| compound | symmetry | system | theory | result | expt. |
|---|---|---|---|---|---|
| Y2CrAgC | P4/mmm, No. 123 | Zr substitutional on Y (Zr_Y), site fraction 1/12 | r²SCAN | lattice constant a 4.987 angstrom; unit-cell parameter c 3.890 angstrom; mean distance between the dopant and its 2 nearest neighbours 2.387 angstrom; volumetric strain based on volume per atom -1.401 % | - |
| ZrNi2Si2 | I4/mmm, No. 139 | Pd substitutional on Zr (Pd_Zr), site fraction 1/5 | r²SCAN | lattice constant a 3.734 angstrom; unit-cell parameter c 9.711 angstrom; mean distance between the dopant and its 16 nearest neighbours 2.996 angstrom; volumetric strain based on volume per atom -0.139 % | - |
| La2NiCuGe4 | C2, No. 5 | Ga substitutional on Ge (Ga_Ge) (site 2 of 4), site fraction 1/16 | r²SCAN | lattice constant a 4.343 angstrom; length of lattice vector b 17.06 angstrom; unit-cell parameter c 4.256 angstrom; mean distance between the dopant and its 3 nearest neighbours 2.481 angstrom; volumetric strain based on volume per atom 0.094 % | - |
| ScNi2Sb | P63/mmc | - | r²SCAN | lattice constant a 4.194 angstrom; unit-cell parameter c 8.233 angstrom; D_calc 7.521 g cm⁻³; average nearest-neighbor distance ⟨d_NN⟩ 2.590 angstrom; shortest interatomic distance 2.535 angstrom | - |
| delta-Pd2Al3 | - | Ag substitutional on Pd (Ag_Pd), with 3.57% silver | r²SCAN | lattice constant a 4.213 angstrom; unit-cell parameter c 5.185 angstrom; mean distance between the dopant and its 11 nearest neighbours 2.739 angstrom; volumetric strain based on volume per atom 0.310 % | - |
| In2GaAl3As6 | P1 | Ge substituting for Ga, 1 in 4 | r²SCAN | lattice constant a 4.123 angstrom; length of lattice vector b 8.239 angstrom; unit-cell parameter c 9.208 angstrom; mean distance between the dopant and its 4 nearest neighbours 2.538 angstrom; volumetric strain based on volume per atom 0.676 % | - |
| TiRh | - | slab cut parallel to the (001) plane, thickness: approx. 8 Å | PBEsol | lattice constant a 2.979 angstrom; length of lattice vector b 18.57 angstrom; average nearest-neighbor distance ⟨d_NN⟩ 2.525 angstrom; thickness d from the bottommost to the topmost atom 6.557 angstrom | - |
| ordered WS1.5Se0.5 | P2/m, No. 10 | - | r²SCAN+D3(BJ) | lattice constant a 5.538 angstrom; length of lattice vector b 3.201 angstrom; unit-cell parameter c 12.60 angstrom; D_calc 8.071 g cm⁻³; average nearest-neighbor distance ⟨d_NN⟩ 2.423 angstrom; lattice angle β of the conventional cell 90.50 ° | - |
| Sc5CoAg4 | P4/mmm, No. 123 | - | r²SCAN | lattice constant a 3.308 angstrom; unit-cell parameter c 17.41 angstrom; D_calc 6.233 g cm⁻³; average nearest-neighbor distance ⟨d_NN⟩ 2.896 angstrom; shortest interatomic distance 2.780 angstrom | - |
| Ga6AsSb5 | C2 | Si substituting for Ga (next to 4 Sb), 1 in 24 | PBEsol | lattice constant a 6.040 angstrom; length of lattice vector b 18.15 angstrom; unit-cell parameter c 6.046 angstrom; mean distance between the dopant and its 4 nearest neighbours 2.611 angstrom; volumetric strain based on volume per atom 0.241 % | - |
| ZrSnSe4 | - | isolated sheet | r²SCAN | lattice constant a 3.805 angstrom; length of lattice vector b 6.712 angstrom; thickness d from the bottommost to the topmost atom 3.151 angstrom | - |
| GaAl4NAs4 | Cm | Si substituting for As (site 1 of 4), 1 in 20 | r²SCAN | lattice constant a 12.74 angstrom; length of lattice vector b 3.789 angstrom; unit-cell parameter c 9.428 angstrom; mean distance between the dopant and its 4 nearest neighbours 2.410 angstrom; volumetric strain based on volume per atom -0.064 % | - |
| Y5Sc4In4 | P-1 | Hf substituting for Sc, 1 in 8 | r²SCAN | lattice constant a 4.753 angstrom; length of lattice vector b 8.848 angstrom; unit-cell parameter c 9.084 angstrom; mean distance between the dopant and its 12 nearest neighbours 3.277 angstrom; volumetric strain based on volume per atom -0.730 % | - |
| Mg2Pd8Zn | Cmmm | Li substituting for Mg, 1 in 6 | r²SCAN | lattice constant a 5.603 angstrom; length of lattice vector b 5.608 angstrom; unit-cell parameter c 10.79 angstrom; mean distance between the dopant and its 12 nearest neighbours 2.764 angstrom; volumetric strain based on volume per atom -0.687 % | - |
| Ti3Ni4 | R-3, No. 148 | Hf substitutional on Ni (Hf_Ni) (14-fold site), site fraction 1/16 | r²SCAN | lattice constant a 11.21 angstrom; unit-cell parameter c 5.161 angstrom; mean distance between the dopant and its 14 nearest neighbours 2.793 angstrom; volumetric strain based on volume per atom 4.000 % | - |
| Ti4GaGeN2 | P-6m2, No. 187 | Sn substitutional on Ga (Sn_Ga), site fraction 1/4 | r²SCAN | lattice constant a 3.015 angstrom; unit-cell parameter c 13.18 angstrom; mean distance between the dopant and its 12 nearest neighbours 2.921 angstrom; volumetric strain based on volume per atom 1.287 % | - |
| Cu3Al | P63/mmc, No. 194 | - | r²SCAN | lattice constant a 5.155 angstrom; unit-cell parameter c 4.190 angstrom | - |
| Au3Ag2CuIn2 | Cm | - | PBEsol | lattice constant a 18.76 angstrom; length of lattice vector b 3.012 angstrom; unit-cell parameter c 5.178 angstrom; D_calc 12.97 g cm⁻³; average nearest-neighbor distance ⟨d_NN⟩ 2.772 angstrom; lattice angle β of the conventional cell 105.8 ° | - |
| B1 HfN | - | - | PBEsol | lattice constant a 4.502 angstrom | a = 4.525 Å (rock-salt) |
| Ba4PdSeI2 | P2/m, No. 10 | - | r²SCAN | lattice constant a 8.287 angstrom; length of lattice vector b 4.675 angstrom; unit-cell parameter c 8.767 angstrom | - |
| Mg2SiO4 | Cmc21, No. 36 | Te substitutional on Si (Te_Si), site fraction 1/10 | HSE06 | lattice constant a 2.824 angstrom; length of lattice vector b 9.489 angstrom; unit-cell parameter c 9.396 angstrom; mean distance between the dopant and its 6 nearest neighbours 2.125 angstrom; volumetric strain based on volume per atom 4.041 % | - |
| NbPt3 | - | (100) film, about 9 Å thick | PBEsol | lattice constant a 4.872 angstrom; length of lattice vector b 5.541 angstrom; average nearest-neighbor distance ⟨d_NN⟩ 2.684 angstrom; thickness d from the bottommost to the topmost atom 6.880 angstrom | - |
| BiRhF6 | R-3 | Si substituting for Bi, 1 in 4 | r²SCAN | lattice constant a 5.141 angstrom; unit-cell parameter c 14.67 angstrom; mean distance between the dopant and its 6 nearest neighbours 1.721 angstrom; volumetric strain based on volume per atom -5.189 % | - |
| Cu2InAlO4 | Imm2, No. 44 | Zn substitutional on In (Zn_In), site fraction 1/4 | r²SCAN | lattice constant a 3.018 angstrom; length of lattice vector b 22.69 angstrom; unit-cell parameter c 5.378 angstrom; mean distance between the dopant and its 6 nearest neighbours 2.110 angstrom; volumetric strain based on volume per atom -2.142 % | - |
| Zr3WN6 | Cmc21 | - | HSE06 | lattice constant a 8.562 angstrom; length of lattice vector b 10.91 angstrom; unit-cell parameter c 5.303 angstrom; D_calc 7.262 g cm⁻³; average nearest-neighbor distance ⟨d_NN⟩ 1.977 angstrom; W–neighbour distance averaged over the 4 closest atoms 1.854 angstrom | - |
| ordered Ga0.25Al0.75Sb | Amm2, No. 38 | As substitutional on Sb (As_Sb) (next to 4 Al), site fraction 1/16 | r²SCAN | lattice constant a 4.345 angstrom; length of lattice vector b 8.682 angstrom; unit-cell parameter c 12.27 angstrom; mean distance between the dopant and its 4 nearest neighbours 2.509 angstrom; volumetric strain based on volume per atom -1.594 % | - |
| Mg2PdO4 | Cmmm, No. 65 | S substitutional on O (S_O) (4-fold site), with 3.12% sulfur | HSE06 | lattice constant a 5.953 angstrom; length of lattice vector b 8.589 angstrom; unit-cell parameter c 2.998 angstrom; mean distance between the dopant and its 4 nearest neighbours 2.358 angstrom; volumetric strain based on volume per atom 1.444 % | - |
| K3NbSe2Te2 | Fmm2, No. 42 | Bi substitutional on Te (Bi_Te), site fraction 1/8 | HSE06 | lattice constant a 10.82 angstrom; length of lattice vector b 12.76 angstrom; unit-cell parameter c 8.696 angstrom; average nearest-neighbor distance at the doped site 2.757 angstrom; volumetric strain based on volume per atom 0.984 % | - |
| Ti2W3 | R-3m | - | r²SCAN | lattice constant a 4.493 angstrom; unit-cell parameter c 13.73 angstrom; D_calc 13.43 g cm⁻³; average nearest-neighbor distance ⟨d_NN⟩ 2.704 angstrom; shortest interatomic distance 2.654 angstrom | - |
| Sc3ZnN | Cmcm, No. 63 | - | r²SCAN | lattice constant a 3.295 angstrom; length of lattice vector b 11.80 angstrom; unit-cell parameter c 8.745 angstrom; D_calc 4.184 g cm⁻³; average nearest-neighbor distance ⟨d_NN⟩ 2.366 angstrom; shortest interatomic distance 2.235 angstrom | - |
| Y12Ni6Sn | Im-3, No. 204 | - | r²SCAN | lattice constant a 9.731 angstrom | - |
| La4Ni3Sb8 | Fmm2, No. 42 | Cd substitutional on Sb (Cd_Sb) (site 3 of 3), site fraction 1/16 | r²SCAN | lattice constant a 8.851 angstrom; length of lattice vector b 8.879 angstrom; unit-cell parameter c 19.99 angstrom; mean distance between the dopant and its 3 nearest neighbours 2.661 angstrom; volumetric strain based on volume per atom 0.394 % | - |